Computed values

Sn2HfSe6, two-dimensional (2D) nanosheet | DFT (LDA) | ionization energy 6.44 eV
Cs2SiH6 (Fm-3m), (110) surface, 8.9 Å film | DFT (LDA) | ionization energy 3.78 eV
AlGaNAs (Pmn2_1), (100) surface, 5.2 Å film | HISS | ionization energy 5.77 eV
potassium tantalate (KTaO3) (C2/c), (110) surface, 7.8 Å film | DFT (r2SCAN) | ionization energy 5.40 eV